Formula & Space group & System & Functional & Result & experiment \\
\hline
silicon(IV) oxide (SiO2) & I-4m2 & - & DFT (PBEsol) & lattice constant a 7.221 Å; c 12.17 Å; theoretical density 1.572 g cm⁻³; nearest-neighbor distance averaged over all atoms 1.622 Å; min. Si–1NN distance 1.616 Å; first-shell Si bond distance (max.) 1.633 Å & SiO2 (amorphous, fused quartz fiber): density 2.2 g/cm³ \\
Al1 Ga1 In2 N8 Sc4 & Cm & +1.5% uniaxial strain parallel to [010] & MACE-MPA-0+D3(BJ) (machine-learned potential) & energy relative to the unstrained structure 2.506 meV/atom; stress along the uniaxial loading direction (positive for tension) 4.808 GPa & - \\